formula; space group; functional; result
strontium silver indium fluoride SrAgInF6; P4_2nm; r2SCAN; valence-band hole effective mass within the ab plane 3.7 m_0
Rb2Li2P2Se6; C2/m; r2SCAN+rVV10; "hole effective mass along the b axis 0.52 m_0; effective mass of holes at 8° to the a-axis 1.2 m_0; hole effective mass at 8° from the c* axis 3.6 m_0"
barium silver plutonium oxide BaAgPuO5; C2/c; r2SCAN; "hole effective mass along a direction 7° from [101] 2.6 m_0; hole effective mass along the b axis 5.6 m_0; hole effective mass along a direction 9° from [10−1] 6.2 m_0"
calcium oxide CaO3; Aea2; r2SCAN; "hole effective mass along the b axis 2.0 m_0; c-axis hole mass m_h,c 2.1 m_0; hole eff. mass (a direction) 2.3 m_0"